First-principles data

Al3B3N5P (space group P3m1, trigonal) | rev-vdW-DF2 | formation enthalpy -0.41 eV atom⁻¹
otavite (cadmium carbonate) (space group R-3c, rhombohedral) | DFT-LDA | lowest optical phonon frequency at Γ (imaginary shown as negative) 81.74 cm^-1
Ti2CN (space group P4/mmm, tetragonal), +1.5% (100) biaxial strain | GFN1-xTB (tight binding) | V/N 9.7 A^3/atom
iridium tungsten oxide (IrWO5) (space group Amm2, orthorhombic), +0.8% (001) biaxial strain | r2SCAN meta-GGA | V/N 13.3 A^3/atom
pyrite-type CdSe2 (space group Pa-3) | WC | V/N 24.2 A^3/atom
AsTaO4 (space group Cmmm, orthorhombic), at 1.5 gigapascals | GLLB-SC | average electron effective mass 0.47 m_0
MnP2O7 (space group P63/m, hexagonal), ferromagnetic | HSE03 | calculated bandgap energy 3.33 eV
cubic perovskite cesium magnesium fluoride | DFT (PBE) | total (electronic + ionic) dielectric constant 8.3
Mn-Fe-Ni compound MnFeNi2 (space group Pmmm, orthorhombic), +2% (100) biaxial strain | r2SCAN meta-GGA | net magnetization 2.07 μ_B/atom
platinum titanium silicide (Pt6TiSi2) (space group P-6, hexagonal) | DFT (PBEsol) | V/N 14.7 A^3/atom
nickel(II) bromide (space group P-3m1, trigonal), relaxed from the octahedral 1T phase | HSE03 | net magnetization 0.67 μ_B/atom
lithium nickel chloride (Li6NiCl8) (space group Fm-3m, cubic) | DFT-LDA | largest on-site spin moment 1.375 μB